Q: What does r2SCAN+rVV10 give for hexagonal Ru(10-10) with a hexagonal Zn(0001) overlayer, coincidence cell 3?
A: The work of interfacial separation is 3.80 J/m^2, the shortest distance across the interface is 2.59 Å and the Φ(film) − Φ(substrate) is -0.759 eV.

Q: What does r2SCAN+rVV10 give for I4/mcm Mo5Si3(101) on P63/mmc Ru(0001)?
A: The work of interfacial separation is 5.13 J/m^2, the shortest distance across the interface is 2.45 Å and the Φ(film) − Φ(substrate) is -0.535 eV.

Task: estimate the HSE06 + SOC result for Al0.0625Ga0.9375As0.375P0.625/In0.0625Al0.375Ga0.5625As0.125P0.875, strained to GaAs (001).
Answer: conduction-band edge of the second layer above that of the first layer -0.150 eV, valence-band edge of the first layer above that of the second layer 0.288 eV, computed band gap E_g of the first layer 1.71 eV and computed band gap E_g of the second layer 1.84 eV

Task: estimate the r2SCAN+rVV10 with HSE06 band edges result for a MgBr2/PtSSe van der Waals heterostructure.
Answer: conduction-band edge of the top layer above that of the bottom layer 1.71 eV